Relaxed structures from a DFT study of interstitial Mg at the perfect screw dislocation in BN (F-43m)

They can include metastable forms and reference structures, such as a clean host or a free molecule. Learned potentials proposed many of the starting structures, and made any amorphous part.

The defect in the perfect supercell (B288MgN288, charge +1, net moment 1 μB), relaxed in r2SCAN:
577
Lattice="13.2641 -12.5055 0 13.2641 12.5055 0 0 0 10.2107" pbc="T T T"
B 13.275 -12.489 0.001
N 13.269 -10.928 0.001
B 14.743 -10.414 0.001
N 14.741 -8.852 0.001
N 10.317 -8.836 0.004
B 11.793 -8.32 0.002
B 16.212 -8.337 0.001
N 7.366 -6.763 0.001
N 11.792 -6.764 0.001
N 16.212 -6.773 0.001
B 17.678 -6.258 0.004
B 8.841 -6.243 0.001
B 13.266 -6.247 0.001
N 8.842 -4.685 0.001
N 13.266 -4.687 0.001
N 17.677 -4.69 0.006
B 5.894 -4.166 0
B 10.316 -4.167 0.001
B 14.737 -4.167 0.001
B 19.127 -4.166 0.021
N 5.893 -2.606 0
N 10.317 -2.608 0.001
N 14.739 -2.607 0.001
N 19.154 -2.601 0.004
N 23.6 -2.561 0.026
B 2.949 -2.082 0
B 7.368 -2.087 0
B 11.791 -2.089 0.001
B 16.209 -2.083 0.002
B 20.618 -2.059 0.014
N 2.948 -0.52 0.001
N 7.367 -0.527 0.001
N 11.792 -0.53 0.001
N 16.212 -0.521 0.001
N 20.629 -0.498 0.006
N 25.059 -0.496 0
B 4.422 -0.003 0.001
B 8.842 -0.012 0.001
B 13.266 -0.01 0.001
B 17.682 0.005 0.001
B 22.087 0.078 0.032
N 8.842 1.548 0.001
N 13.267 1.55 0.002
N 4.421 1.56 0.001
N 17.684 1.567 0.001
N 22.096 1.612 0.017
B 5.893 2.073 0.001
B 10.318 2.059 0.002
B 14.739 2.077 0.001
B 19.154 2.096 0.003
B 23.582 2.12 0.008
N 5.893 3.638 0.001
N 10.319 3.619 0.005
N 14.739 3.641 0.001
N 19.156 3.656 0.001
B 7.365 4.143 0.001
B 11.8 4.127 0.01
B 16.212 4.167 0.001
B 20.628 4.186 0.003
N 7.364 5.716 0.001
N 11.802 5.683 0.019
N 16.211 5.731 0.001
B 8.839 6.197 0.005
B 13.274 6.234 0.005
B 17.685 6.256 0.001
N 8.836 7.796 0.01
N 13.268 7.811 0.004
N 17.684 7.818 0
B 14.746 8.338 0.002
N 14.736 9.902 0
B 11.816 10.445 0.007
B 10.371 8.258 0.149
B 12.531 -10.408 1.278
N 16.95 -8.858 1.277
N 12.529 -8.848 1.277
B 9.577 -8.319 1.28
B 14.003 -8.331 1.277
N 9.578 -6.763 1.278
N 14.002 -6.77 1.277
N 18.422 -6.776 1.277
B 15.473 -6.251 1.278
B 6.63 -6.244 1.277
B 11.053 -6.245 1.278
N 6.63 -4.685 1.277
N 11.054 -4.687 1.277
N 15.474 -4.689 1.278
N 19.893 -4.69 1.279
B 8.105 -4.165 1.277
B 12.527 -4.168 1.277
B 16.94 -4.167 1.282
B 21.355 -4.162 1.301
N 3.683 -2.604 1.277
N 8.105 -2.606 1.277
N 12.528 -2.609 1.277
N 16.947 -2.604 1.279
N 21.37 -2.598 1.277
B 5.158 -2.084 1.277
B 9.579 -2.089 1.277
B 14.001 -2.088 1.277
B 18.414 -2.077 1.282
B 22.838 -2.058 1.296
N 0.739 -0.515 1.278
N 5.158 -0.523 1.277
N 9.58 -0.529 1.277
N 14.003 -0.528 1.277
N 18.42 -0.516 1.279
N 22.839 -0.496 1.281
B 2.214 0.004 1.278
B 6.632 -0.007 1.277
B 11.055 -0.013 1.277
B 15.474 -0.003 1.277
B 19.887 0.017 1.284
B 24.32 0.022 1.281
N 11.056 1.547 1.278
N 2.213 1.567 1.277
N 6.632 1.556 1.277
N 15.475 1.56 1.277
N 19.891 1.577 1.28
N 24.317 1.58 1.278
B 3.686 2.083 1.277
B 8.105 2.069 1.277
B 12.532 2.064 1.279
B 16.947 2.086 1.277
B 21.361 2.117 1.286
N 8.106 3.635 1.277
N 12.533 3.624 1.282
N 16.947 3.649 1.277
N 21.364 3.669 1.282
B 9.581 4.141 1.279
B 5.157 4.162 1.278
B 14.005 4.156 1.279
B 18.42 4.175 1.277
N 9.582 5.714 1.279
N 14.004 5.725 1.279
N 18.42 5.737 1.277
B 6.626 6.243 1.281
B 11.066 6.203 1.293
B 15.479 6.251 1.278
N 11.076 7.789 1.324
N 15.476 7.816 1.278
B 12.558 8.34 1.289
B 16.951 8.339 1.277
N 12.533 9.905 1.282
B 14.01 10.428 1.28
B 13.267 -12.497 2.554
N 13.265 -10.935 2.553
B 14.74 -10.417 2.553
N 14.739 -8.854 2.553
N 10.315 -8.845 2.553
B 11.791 -8.327 2.554
B 16.212 -8.337 2.553
N 7.365 -6.762 2.554
N 11.791 -6.768 2.553
N 16.213 -6.773 2.553
B 17.682 -6.254 2.554
B 8.841 -6.243 2.553
B 13.264 -6.249 2.553
N 8.841 -4.685 2.553
N 13.264 -4.689 2.553
N 17.685 -4.689 2.554
B 5.895 -4.165 2.553
B 10.316 -4.167 2.553
B 14.736 -4.168 2.554
B 19.152 -4.166 2.56
N 5.894 -2.604 2.553
N 10.317 -2.608 2.553
N 14.739 -2.607 2.553
N 19.158 -2.601 2.555
N 23.579 -2.599 2.56
B 2.95 -2.082 2.554
B 7.368 -2.086 2.553
B 11.791 -2.09 2.553
B 16.209 -2.083 2.555
B 20.627 -2.073 2.561
N 2.948 -0.519 2.553
N 7.368 -0.525 2.553
N 11.792 -0.531 2.553
N 16.211 -0.521 2.553
N 20.63 -0.511 2.555
N 25.053 -0.511 2.553
B 4.422 -0.001 2.553
B 8.843 -0.01 2.553
B 13.266 -0.011 2.553
B 17.681 0.005 2.555
B 22.102 0.021 2.559
N 13.268 1.548 2.553
N 4.422 1.562 2.553
N 8.843 1.553 2.553
N 17.682 1.567 2.553
N 22.102 1.582 2.555
B 5.895 2.078 2.553
B 10.318 2.065 2.553
B 14.74 2.077 2.553
B 19.153 2.096 2.555
B 23.579 2.102 2.555
N 5.896 3.643 2.553
N 10.319 3.631 2.553
N 14.74 3.641 2.553
N 19.155 3.657 2.554
B 11.796 4.143 2.556
B 7.367 4.157 2.553
B 16.213 4.168 2.553
B 20.628 4.186 2.554
N 7.369 5.727 2.552
N 11.795 5.713 2.558
N 16.212 5.732 2.553
B 8.841 6.24 2.556
B 13.272 6.244 2.555
B 17.686 6.256 2.553
N 8.842 7.815 2.556
N 13.271 7.814 2.557
N 17.685 7.819 2.553
B 10.315 8.339 2.586
B 14.747 8.339 2.556
N 14.739 9.903 2.555
B 11.794 10.432 2.56
B 12.528 -10.41 3.829
N 16.949 -8.858 3.829
N 12.528 -8.85 3.829
B 9.577 -8.321 3.828
B 14.002 -8.332 3.829
N 9.578 -6.764 3.829
N 14.002 -6.77 3.829
N 18.422 -6.775 3.829
B 15.474 -6.251 3.829
B 6.629 -6.243 3.829
B 11.053 -6.246 3.829
N 6.63 -4.684 3.829
N 11.053 -4.687 3.829
N 15.475 -4.689 3.829
N 19.895 -4.69 3.831
B 8.105 -4.165 3.829
B 12.527 -4.168 3.829
B 16.944 -4.167 3.83
B 21.364 -4.167 3.833
N 3.684 -2.604 3.83
N 8.105 -2.606 3.829
N 12.528 -2.609 3.829
N 16.948 -2.604 3.83
N 21.369 -2.6 3.833
B 5.158 -2.084 3.83
B 9.579 -2.089 3.829
B 14 -2.088 3.829
B 18.418 -2.078 3.831
B 22.841 -2.069 3.84
N 0.736 -0.515 3.83
N 5.158 -0.522 3.829
N 9.58 -0.529 3.828
N 14.003 -0.528 3.829
N 18.419 -0.516 3.829
N 22.84 -0.504 3.828
B 2.212 0.003 3.83
B 6.632 -0.006 3.829
B 11.055 -0.013 3.828
B 15.473 -0.002 3.829
B 19.889 0.012 3.83
B 24.316 0.016 3.831
N 11.056 1.547 3.826
N 2.211 1.566 3.829
N 6.632 1.557 3.829
N 15.475 1.56 3.829
N 19.891 1.574 3.828
N 24.316 1.577 3.829
B 3.685 2.083 3.829
B 8.105 2.071 3.828
B 12.532 2.064 3.826
B 16.946 2.086 3.829
B 21.363 2.109 3.826
N 8.106 3.637 3.828
N 12.533 3.624 3.824
N 16.947 3.649 3.829
N 21.364 3.666 3.827
B 9.581 4.148 3.827
B 5.157 4.163 3.829
B 14.005 4.157 3.828
B 18.419 4.176 3.829
N 9.58 5.72 3.824
N 14.005 5.725 3.828
N 18.42 5.737 3.829
B 6.627 6.247 3.829
B 11.056 6.234 3.829
B 15.479 6.252 3.829
N 11.053 7.814 3.833
N 15.478 7.817 3.83
B 12.533 8.341 3.833
B 16.951 8.339 3.83
N 12.526 9.906 3.832
B 14.003 10.427 3.832
B 13.266 -12.494 5.106
N 13.265 -10.931 5.105
B 14.74 -10.415 5.105
N 14.74 -8.853 5.105
N 10.315 -8.84 5.103
B 11.791 -8.323 5.104
B 16.212 -8.336 5.105
N 7.365 -6.763 5.104
N 11.791 -6.766 5.105
N 16.212 -6.773 5.105
B 17.681 -6.255 5.104
B 8.841 -6.243 5.105
B 13.265 -6.248 5.105
N 8.841 -4.685 5.105
N 13.265 -4.688 5.105
N 17.684 -4.689 5.105
B 5.894 -4.165 5.106
B 10.316 -4.167 5.105
B 14.736 -4.168 5.105
B 19.151 -4.167 5.102
N 5.893 -2.605 5.106
N 10.317 -2.608 5.105
N 14.738 -2.607 5.105
N 19.159 -2.601 5.107
N 23.579 -2.59 5.115
B 2.948 -2.082 5.106
B 7.368 -2.087 5.105
B 11.79 -2.09 5.105
B 16.208 -2.083 5.105
B 20.631 -2.073 5.107
N 2.948 -0.519 5.105
N 7.368 -0.527 5.105
N 11.792 -0.53 5.105
N 16.211 -0.521 5.105
N 20.628 -0.507 5.103
N 25.053 -0.504 5.107
B 4.421 -0.002 5.105
B 8.842 -0.011 5.104
B 13.265 -0.01 5.104
B 17.681 0.005 5.105
B 22.097 0.045 5.093
N 8.842 1.549 5.103
N 13.267 1.549 5.103
N 4.421 1.561 5.105
N 17.683 1.567 5.105
N 22.098 1.598 5.095
B 5.894 2.075 5.105
B 10.318 2.061 5.101
B 14.739 2.077 5.105
B 19.154 2.096 5.103
B 23.578 2.111 5.101
N 5.893 3.641 5.104
N 10.319 3.619 5.097
N 14.739 3.641 5.104
N 19.155 3.657 5.104
B 11.799 4.133 5.094
B 7.365 4.152 5.104
B 16.212 4.168 5.105
B 20.628 4.186 5.103
N 7.364 5.722 5.103
N 11.802 5.687 5.086
N 16.212 5.732 5.105
B 8.837 6.226 5.096
B 13.271 6.24 5.102
B 17.685 6.256 5.105
N 8.844 7.809 5.104
N 13.271 7.815 5.103
N 17.684 7.818 5.106
B 10.316 8.341 5.101
B 14.743 8.338 5.104
N 14.736 9.904 5.107
B 11.789 10.435 5.11
N 11.101 7.756 6.302
B 12.534 -10.398 6.38
N 16.948 -8.859 6.381
N 12.531 -8.842 6.381
B 9.578 -8.317 6.379
B 14.004 -8.327 6.381
N 9.579 -6.762 6.381
N 14.003 -6.768 6.381
N 18.419 -6.779 6.38
B 15.474 -6.25 6.381
B 6.63 -6.245 6.381
B 11.054 -6.244 6.381
N 6.63 -4.686 6.382
N 11.054 -4.686 6.382
N 15.474 -4.688 6.381
N 19.89 -4.694 6.38
B 8.105 -4.166 6.382
B 12.527 -4.167 6.381
B 16.941 -4.167 6.378
B 21.36 -4.176 6.356
N 3.682 -2.605 6.382
N 8.104 -2.607 6.382
N 12.528 -2.608 6.382
N 16.947 -2.603 6.38
N 21.376 -2.597 6.391
B 5.157 -2.085 6.382
B 9.579 -2.089 6.381
B 14.001 -2.087 6.381
B 18.414 -2.077 6.377
B 22.85 -1.999 6.375
N 0.741 -0.509 6.382
N 5.156 -0.524 6.382
N 9.579 -0.53 6.381
N 14.003 -0.527 6.382
N 18.42 -0.515 6.381
N 22.824 -0.44 6.353
B 2.213 0.005 6.381
B 6.63 -0.009 6.381
B 11.054 -0.013 6.381
B 15.474 -0.002 6.381
B 19.888 0.019 6.375
B 24.321 0.049 6.376
N 11.055 1.546 6.38
N 2.213 1.568 6.381
N 6.629 1.551 6.381
N 15.475 1.56 6.382
N 19.891 1.579 6.379
N 24.319 1.598 6.378
B 3.685 2.082 6.381
B 8.102 2.062 6.38
B 12.531 2.063 6.378
B 16.947 2.086 6.381
B 21.361 2.12 6.372
N 8.099 3.621 6.379
N 12.533 3.62 6.375
N 16.947 3.649 6.382
N 21.364 3.67 6.378
B 9.576 4.12 6.368
B 5.154 4.158 6.38
B 14.005 4.155 6.379
B 18.42 4.175 6.381
N 9.568 5.667 6.354
N 14.005 5.722 6.378
N 18.42 5.736 6.382
B 6.622 6.235 6.377
B 11.068 6.174 6.358
B 15.478 6.251 6.38
N 15.475 7.816 6.381
B 12.541 8.341 6.376
B 16.949 8.338 6.382
N 12.52 9.914 6.386
B 14 10.431 6.383
B 10.384 7.58 7.544
B 19.132 -4.165 7.639
N 23.592 -2.264 7.638
B 20.614 -2.06 7.64
B 22.087 0.085 7.627
N 22.097 1.615 7.65
B 8.823 6.149 7.645
N 8.79 7.697 7.623
B 11.795 10.505 7.648
B 13.282 -12.465 7.657
N 13.279 -10.912 7.658
B 14.746 -10.406 7.658
N 10.317 -8.834 7.657
N 14.744 -8.847 7.658
B 11.794 -8.318 7.657
B 16.213 -8.335 7.657
N 7.366 -6.763 7.658
N 11.792 -6.763 7.658
N 16.213 -6.772 7.658
B 17.679 -6.258 7.655
B 8.841 -6.243 7.658
B 13.266 -6.246 7.658
N 8.842 -4.685 7.658
N 13.266 -4.687 7.658
N 17.679 -4.69 7.655
B 5.894 -4.166 7.658
B 10.316 -4.167 7.658
B 14.737 -4.167 7.658
N 5.893 -2.606 7.658
N 10.317 -2.608 7.658
N 14.739 -2.606 7.658
N 19.152 -2.601 7.655
B 2.947 -2.083 7.658
B 7.367 -2.088 7.658
B 11.791 -2.089 7.658
B 16.209 -2.082 7.657
N 2.947 -0.52 7.658
N 7.367 -0.528 7.658
N 11.792 -0.53 7.658
N 16.212 -0.521 7.658
N 20.63 -0.496 7.654
N 25.089 -0.442 7.659
B 4.42 -0.004 7.658
B 8.842 -0.013 7.658
B 13.265 -0.01 7.658
B 17.682 0.006 7.657
N 8.841 1.546 7.657
N 13.266 1.55 7.658
N 4.419 1.557 7.658
N 17.684 1.567 7.658
B 5.889 2.068 7.657
B 10.317 2.059 7.657
B 14.738 2.077 7.658
B 19.155 2.097 7.657
B 23.583 2.123 7.653
N 5.887 3.628 7.658
N 10.317 3.617 7.655
N 14.738 3.641 7.658
N 19.156 3.657 7.658
B 7.354 4.129 7.656
B 11.804 4.121 7.654
B 16.212 4.167 7.658
B 20.629 4.186 7.657
N 7.346 5.684 7.657
N 11.82 5.667 7.654
N 16.21 5.731 7.658
B 13.277 6.228 7.655
B 17.685 6.256 7.658
N 13.265 7.808 7.655
N 17.683 7.818 7.658
B 14.743 8.337 7.656
N 14.734 9.902 7.659
Mg 9.728 8.932 8.677
B 12.541 -10.388 8.935
N 16.947 -8.861 8.935
N 12.534 -8.837 8.936
B 9.578 -8.317 8.936
B 14.007 -8.325 8.935
N 9.579 -6.762 8.935
N 14.005 -6.766 8.935
N 18.413 -6.787 8.936
B 6.63 -6.245 8.935
B 11.054 -6.244 8.935
B 15.475 -6.25 8.935
N 6.63 -4.686 8.935
N 11.054 -4.686 8.935
N 15.476 -4.688 8.935
N 19.842 -4.715 8.939
B 8.105 -4.166 8.935
B 12.528 -4.167 8.935
B 16.941 -4.165 8.935
N 3.682 -2.605 8.935
N 8.105 -2.607 8.935
N 12.529 -2.608 8.935
N 16.948 -2.603 8.935
N 21.337 -2.562 8.93
B 5.157 -2.086 8.935
B 9.579 -2.089 8.935
B 14.001 -2.087 8.935
B 18.414 -2.076 8.934
B 22.867 -1.752 8.895
N 0.741 -0.51 8.935
N 5.156 -0.525 8.935
N 9.579 -0.53 8.935
N 14.003 -0.527 8.935
N 18.422 -0.515 8.935
B 2.214 0.004 8.935
B 6.63 -0.009 8.935
B 11.054 -0.013 8.935
B 15.474 -0.002 8.935
B 19.889 0.02 8.935
B 24.354 0.084 8.935
N 11.055 1.545 8.935
N 2.213 1.568 8.935
N 6.629 1.551 8.935
N 15.475 1.56 8.935
N 19.893 1.578 8.935
N 24.33 1.614 8.938
B 3.684 2.081 8.935
B 8.102 2.061 8.935
B 12.531 2.063 8.936
B 16.947 2.086 8.935
B 21.361 2.12 8.937
N 8.1 3.62 8.935
N 12.533 3.62 8.938
N 16.947 3.649 8.935
N 21.365 3.669 8.936
B 9.576 4.119 8.939
B 5.151 4.152 8.935
B 14.005 4.154 8.936
B 18.42 4.175 8.935
N 9.572 5.672 8.947
N 14.004 5.722 8.937
N 18.42 5.736 8.935
B 11.074 6.149 8.945
B 6.609 6.206 8.934
B 15.478 6.25 8.936
N 15.474 7.815 8.935
B 12.557 8.329 8.928
B 16.95 8.338 8.934
N 12.516 9.907 8.932
B 14.003 10.429 8.933
B 21.212 -4.246 8.963
N 22.829 -0.344 8.959
N 11.11 7.696 8.963
